DFT results

| Compound | Space group | Case | Theory | Remark | Result | measured |
|---|---|---|---|---|---|---|
| TaW$_3$S$_5$Te$_3$ | Pm, no. 6 | Br$_\text{S}$ (site 2 of 5), 1 in 10 | HSE | - | density of states N(E) averaged over approximately E$_F$ ± 0.4 eV 0.259 states/eV per atom | - |
| stannite Cu$_2$CdGeSe$_4$ | I$\bar{4}$2m, no. 121 | Pb$_\text{Cd}$, 1 in 4 | HSE | - | computed maximum gap around the Fermi energy 0.382 eV; computed HOMO-LUMO gap 0.382 eV | undoped Cu2CdGeSe4 (α, stannite type, I-42m): band gap = 1.2 eV |
| barium molybdenum oxide (BaMoO$_4$) | C2/c, no. 15 | As$_\text{Mo}$, 1 in 4 | rMS-RPBEl | - | total spin magnetic moment of the cell 1 μ_B; maximum local spin moment 0.200 μ_B | - |
| BiTeCl | P63mc | sheet, 1 layer | rev-vdW-DF2 | - | harmonic mean of the directional hole effective masses 0.431 mₑ | - |
| stannite Cu$_2$ZnSnS$_4$ | - | Mn$_\text{Cu}$, 12.5% Mn | r²SCAN | doubtful: the moment doesn't fit the electron count, so bands are partly filled on this k-mesh | total spin magnetic moment of the cell 4.667 μ_B; maximum local spin moment 4.273 μ_B | - |
| LiTl2FeF6 | Fm-3m | neutral Fe vacancy, 40-atom cell, from the pure elements | r2SCAN+rVV10 | doubtful: the cell isn't fully relaxed | energy of formation 6.88 eV | - |
| RbO2 | C2/c | - | HSE | - | density of states N(E) averaged over approximately E$_F$ ± 0.2 eV 0.467 states/eV per atom | - |
| Hg2Sb12Se7Te14 | P1 | close pair | rVV10 | - | shortest Hg–Hg distance 4.329 angstrom | - |
| lanthanum rhodium selenide (La$_3$RhSe$_2$) | I4/mmm, no. 139 | - | r2SCAN+SOC | doubtful: it includes the strain energy of another functional's geometry | enthalpy of formation -1.73 eV atom⁻¹ | - |
| Nb-W compound Nb$_{11}$W | Immm, no. 71 | (001) surface, 4.9 Å film | HSE | doubtful: it includes the strain energy of another functional's geometry | surface formation energy 2.36 J m-2 | - |
| Rh2Pt7 | P-31m | - | r²SCAN | - | density of states N(E) averaged over approximately E$_F$ ± 0.4 eV 1.526 states/eV per atom | - |
| Sb$_5$Se$_8$ (001) surface | F$\bar{4}$3m, no. 216 | 11.7 Å film | HSE | - | E$_{vac}$ − E$_F$ 4.79 eV | - |
| Mg-Ru-In compound Mg$_2$RuIn | P6$_3$/mmc, no. 194 | Sn$_\text{In}$, 1 in 8 | MS-B86bl | - | density of states N(E) averaged over approximately E$_F$ ± 0.4 eV 0.546 states/eV per atom | - |
| ordered Cs$_{1.5}$Rb$_{0.5}$Te | P$\bar{4}$m2, no. 115 | neutral V$_\text{Te}$, 24-atom cell | r²SCAN | - | mean outward relaxation of the nearest neighbours around the defect 0.095 angstrom; largest host-atom relaxation distance 0.198 angstrom | - |
| CaZnGe$_2$N$_4$ | I$\bar{4}$, no. 82 | - | RPA@r2SCAN | doubtful: it includes the strain energy of another functional's geometry | enthalpy of formation -0.45 eV atom⁻¹ | - |
| Hf-Nb-Ru compound Hf$_5$NbRu$_4$ | P4/mmm, no. 123 | (110) surface, 9.1 Å film | r²SCAN | - | density of states N(E) averaged over approximately E$_F$ ± 0.2 eV 0.616 states/eV per atom | - |